corundum (alumina), N in an interstitial position, charge 0, C1 symmetry, local vibrational mode: the only one found about its light atoms, mainly a stretch of O-N
functional: RPBE at r2SCAN's lattice
remark: its lab check passed, but had no case like this
harmonic frequency: 1264 1/cm

3C-SiC (F-43m) with N on 6.25% of the Si sites (3.0×10²¹ cm⁻³), periodic array of neutral dopants, at the undoped r2SCAN lattice, site symmetry 3m, no spin-orbit coupling
functional: LAK on r2SCAN geometries
remark: not checked against measurements; the valence band edge is ill-defined
computed average minority-spin in-gap impurity band energy relative to the VBM: 0.35 eV
computed lower edge of the spin-down (minority) in-gap impurity band relative to E_V: -0.12 eV
computed energy from the top of the valence band to the top of the minority-spin impurity band within the bandgap: 0.81 eV
occupied fraction of the minority-spin impurity band in the gap: 100 %
N contribution to the minority-spin impurity band in the band gap: 26 %
combined contribution of the sites adjacent to the N dopant to the spin-minority defect band in the gap: 27 %

the transition state of the gas-phase ligand exchange NbI5 + SiH2Cl2 → NbClI4 + SiH2ClI, singlet path
functional: ωB97X-D3(BJ)
Nb···I separation in the bond undergoing cleavage: 2.81 Å
Mayer bond order of the scissile niobium–iodine bond: 0.81
Si···Cl separation in the bond undergoing cleavage: 2.27 Å
Mayer bond order of the scissile silicon–chlorine bond: 0.72
incipient Nb–Cl bond distance: 2.62 Å
Nb–Cl Mayer bond order (forming bond): 0.56

lone nickel atom on a free-standing one-layer 1H-WSe2 membrane with one missing Se atom in the top face, TS for passing through the sheet
functional: r2SCAN+rVV10
remark: the path crosses beside the opening
height above the mid-plane of the sheet: -0.01 Å
Bader charge on the Ni atom: -0.02 e
local magnetic moment on the Ni atom from Hirshfeld partitioning: 0.00 Bohr magnetons
net spin magnetization: 0 Bohr magnetons
shortest Ni-W distance: 2.27 Å
shortest Ni-Se distance: 2.47 Å

β-Si3N4(0001) surface with 6.0 NH2 and 6.0 NH groups per nm², N atom (in ClH7HfN3Si; bonded to 2 H, Si and Hf) of the adsorbed product of the step Hf-N-H* + SiH2Cl2 → Hf-N-SiH2Cl* + HCl (earlier: HfCl4 binds at N-H and loses Cl as HCl, then NH3 replaces the grafted group's Cl with NH2, releasing HCl (three times)), surface coverage 0.67 nm⁻²
functional: HSE06 ΔSCF on r2SCAN+rVV10 geometries
remark: not checked against measurements; the product may have lower forms
XPS chemical shift of N 1s vs. N bonded to 3 H in NH3(g): -3.51 eV

oxygen substituting for nitrogen at the 180-degree domain wall on (10-10) in wurtzite AlN, zigzag polarity inversion boundary (IDB*), +2% biaxial strain normal to [0001], defect charge +1 e, one defect for every 93 Å² of boundary, boundary forced to advance as a plane
functional: r2SCAN+rVV10
remark: not checked against measurements
clean-wall barrier for an equal wall area: 2.525 eV

Mo(110), with half a layer of O in threefold hollows (2×1), surface Mo atom (bonded to O and 10 Mo, and to O of the adsorbate; 1.1 Å below the adsorbate-free surface's top heavy atom) beside reacted CF3COOH (split into C2F3O2 (on Mo) and H (on Mo)), coverage 0.89 per nm²
functional: PBEsol ΔSCF on r2SCAN+rVV10 geometries
remark: its lab check passed, but had no case like this; other products may be lower
Mo 3d5/2 core-electron binding energy (CEBE) from E_F on a scale anchored to one measured line: 228.19 eV
ΔE_B(Mo 3d5/2) relative to the substrate line: 0.30 eV

unsupported r-HfO2(111) film (R3, 5 cation layers), indexed on a 5.1 × 5.1 × 5.1 Å cell, with 2 H2O taken up on each face per 44 Å² cell, faces named by its polarization as cut
functional: r2SCAN+rVV10
remark: not checked against measurements
parent-crystal ΔE vs. bulk monoclinic (P21/c): 189.1 meV per cation

bond scission in a free Ru(CO)4(N2) molecule to form Ru(CO)3(N2) and CO
functional: PBE0-D3(BJ)//ωB97X-D3(BJ)
remark: not checked against measurements
bond dissociation energy D_0: 1.26 eV

amorphous In-Ga-Zn oxide (In:Ga:Zn = 1:3:6), O atom (of a hydroxyl; neighbours Zn at 1.98 Å (which has 5 O), Ga at 2.02 Å (5 O); H at 0.964 Å; 0.96 Å from the defect) at interstitial H (charge -1; as a hydroxyl; nearest metals Zn at 2.5 Å, Ga at 2.5 Å, In at 2.6 Å, Zn at 2.6 Å and Zn at 2.9 Å)
functional: HSE06 on r2SCAN geometries
remark: such values missed their lab check; a learned potential made the glass; metals trap two of the electrons, and in HSE06 such forms are almost never as stable as charge +1; includes a lasting rearrangement of the glass; the sign means little, as η is near 1
¹⁷O quadrupolar coupling constant C_Q: 6.96 MHz
EFG asymmetry parameter η: 0.99

single molybdenum adatom on the (100) surface of copper with quarter-monolayer sulfur coverage
functional: GGA-PBEsol
remark: the same calculation in r2SCAN+rVV10 missed its lab check on metal adatoms; the adatom is metastable, as it's lower once it enters or rearranges the surface; functionals disagree on its spin; the added element's arrangement is assumed
atomic adsorption energy with respect to the isolated atom (negative means binding): -4.299 eV

aqueous reaction Si(NH2)3(N(SiH3)2) + H3PO4 → Si(NH2)3(OP(O)(OH)2) + SiH3(NHSiH3), 1 mol dm⁻³ in pure water, undissociated forms, no explicit solvent
functional: ωB97M-V/SMD//B3LYP-D4
remark: checked against only a few measurements
Gibbs free energy change for the reaction at 25 °C: -74.5 kJ mol⁻¹
electronic energy of reaction: -77.4 kJ mol⁻¹